First-principles data

When Cr3Ni12Zn (space group P4/mmm) is calculated with DFT (r2SCAN), the net magnetic moment is 0.31 μB/atom.
We ran DFT (r2SCAN) on ZrCuSiAs-type LaMnAsO and found that its net magnetic moment is 0.00 μB/atom.
We ran DFT (r2SCAN) on Rb2GaNp3O12 (space group R-3m) and found that its net magnetic moment is 0.00 μB/atom.
We ran r2SCAN+U on K3PuV2O8 (space group C2/m) and found that its net magnetic moment is 0.36 μB/atom.
We ran DFT (r2SCAN) on Ti13In3 (space group Amm2) and found that its net magnetic moment is 0.09 μB/atom.
When CrFeB (space group Ima2) is calculated with DFT (r2SCAN), the net magnetic moment is 0.00 μB/atom.
When Cs2LiPuF6 (space group Fm-3m) is calculated with DFT (r2SCAN), the net magnetic moment is 0.50 μB/atom.
We ran DFT (r2SCAN) on VNi3Al2 (space group P4/mmm) and found that its net magnetic moment is 0.00 μB/atom.
When Mg14NbCu (space group P-6m2) is calculated with DFT (r2SCAN), the net magnetic moment is 0.00 μB/atom.
We ran DFT (r2SCAN) on Fe3Sn7 (space group Im-3m) and found that its net magnetic moment is 0.00 μB/atom.
We ran DFT (r2SCAN) on Sc2FeGe2 (space group C2/m) and found that its net magnetic moment is 0.00 μB/atom.
When wurtz-stannite Ag2MnSnS4 is calculated with DFT (r2SCAN), the net magnetic moment is 0.00 μB/atom.
We ran DFT (r2SCAN) on CeFe2Al8 (space group Pbam) and found that its net magnetic moment is 0.00 μB/atom.
When Hf4MoAu3 (space group P4/mmm) is calculated with DFT (r2SCAN), the net magnetic moment is 0.00 μB/atom.
When Ba3Sr2InAl5 (space group P-6m2) is calculated with DFT (r2SCAN), the net magnetic moment is 0.05 μB/atom.
When Lu2CuO4 (space group I4/mmm) is calculated with DFT (r2SCAN), the net magnetic moment is 0.00 μB/atom.
When LiCuP3O9 (space group P212121) is calculated with r2SCAN+U, the net magnetic moment is 0.00 μB/atom.
When Rb2CuVCl6 (space group P-3m1) is calculated with r2SCAN+U+rVV10, the net magnetic moment is 0.20 μB/atom.
We ran DFT (r2SCAN) on LiCuPuS3 (space group P21/m) and found that its net magnetic moment is 0.67 μB/atom.
We ran DFT (r2SCAN) on KBa2IrO4 (space group I4/mmm) and found that its net magnetic moment is 0.00 μB/atom.
We ran r2SCAN+rVV10 on CsK2IrO2 (space group Pnnm) and found that its net magnetic moment is 0.00 μB/atom.
We ran DFT (r2SCAN) on Y2Sc (space group R3m) and found that its net magnetic moment is 0.02 μB/atom.
When CuH2P2O7 (space group C2/c) is calculated with r2SCAN+rVV10, the net magnetic moment is 0.00 μB/atom.
We ran r2SCAN+U on PbCd2CoF8 (space group P2/m) and found that its net magnetic moment is 0.00 μB/atom.
When Na3LaU2Se6 (space group C2/m) is calculated with r2SCAN+rVV10, the net magnetic moment is 0.50 μB/atom.
We ran r2SCAN+U+rVV10 on ordered Cs0.5Li0.5FeCl4 (space group C2/m) and found that its net magnetic moment is 0.00 μB/atom.
We ran DFT (r2SCAN) on Pu(PO4)F (space group Pnma) and found that its net magnetic moment is 0.57 μB/atom.
We ran DFT (r2SCAN) on Sr2ScSnO6 (space group Fm-3m) and found that its net magnetic moment is 0.10 μB/atom.
We ran DFT (r2SCAN) on Zn4MnS5 (space group Cm) and found that its net magnetic moment is 0.00 μB/atom.
When V5CoPt4 (space group P4/mmm) is calculated with DFT (r2SCAN), the net magnetic moment is 0.00 μB/atom.
When Y4ScMg5 (space group P4/mmm) is calculated with DFT (r2SCAN), the net magnetic moment is 0.00 μB/atom.
When MnPd9Al2 (space group P4/mmm) is calculated with DFT (r2SCAN), the net magnetic moment is 0.37 μB/atom.